According to r²SCAN+D3(BJ)-ATM, a neutral O interstitial in cubic Rb2TiF6 [Fm-3m] (36-atom cell, from the pure elements) has a formation energy of 2.59 eV.
At the r2SCAN level, a neutral Mn-on-Ga antisite defect (Mn_Ga) (6-fold site) in Fe6Ga6Mn [Immm, No. 71] (26-site supercell, all Δμ = 0 relative to the elemental phases) (remark: doubtful: it includes the strain energy of another functional's geometry) shows a formation energy of 0.89 eV.
According to r2SCAN, a neutral vacancy on the Cd sublattice (V_Cd) (next to 3 S and 1 Te) in Cd3Mg3S4Te2 [P3m1, No. 156] (48-site supercell, all Δμ = 0 relative to the elemental phases) has a formation energy of 3.08 eV.
At the PBEsol level, a neutral vacancy on the Si sublattice (V_Si) in Ge5Si [R32, No. 155] (germanium-rich, 48 atoms/cell) shows a formation energy of 2.41 eV.
At the r²SCAN+D3(BJ) level, a neutral Ru interstitial (Ru_i) in Ru3Y3Zn8 [C2/m, No. 12] (28-site supercell, all Δμ = 0 relative to the elemental phases) shows a formation energy of 1.07 eV.
At the PBEsol level, a neutral vacancy on the P sublattice (V_P) in La6P2RhS3 [C2/m, No. 12] (36-site supercell, all Δμ = 0 relative to the elemental phases) shows a formation energy of 3.80 eV.
At the r2SCAN level, a neutral P-on-Be antisite in SrBe2P2 [I4/mmm] (25-atom cell, from the pure elements) shows a formation energy of 4.03 eV.
According to MACE-MPA-0 (machine-learned potential), a neutral vacancy on the Ti sublattice (V_Ti) in Al3TaTi2 [Cmmm, No. 65] (36-site supercell, all Δμ = 0 relative to the elemental phases) has a formation energy of 2.01 eV.
According to r²SCAN+rVV10, a neutral Mg interstitial in Mg2CdHgTe4 [I-4] (32-atom cell, from the pure elements) (remark: doubtful: it includes the strain energy of another functional's geometry) has a formation energy of -0.56 eV.
At the vdW-DF-cx level, a neutral As-on-Sb antisite defect (As_Sb) (site 1 of 3) in As5Ga3In5Sb3 [Cm, No. 8] (48-site supercell, all Δμ = 0 relative to the elemental phases) (remark: doubtful: it includes the strain energy of another functional's geometry) shows a formation energy of -0.55 eV.
According to PBEsol, a neutral Al-on-Pd antisite defect (Al_Pd) in Al3PdTa2 [P63/mmc, No. 194] (36-site supercell, all Δμ = 0 relative to the elemental phases) has a formation energy of 1.55 eV.
At the SCAN+rVV10 level, a neutral vacancy on the Rh sublattice (v_Rh) in GaRhV6 [Pm-3, No. 200] (32-site supercell, all Δμ = 0 relative to the elemental phases) (remark: doubtful: it includes the strain energy of another functional's geometry) shows a formation energy of 5.23 eV.